## Eu2MgZnAl6 (space group C222)
PBEsol results
average distance between Zn and its 8 nearest neighbours: 2.802 Å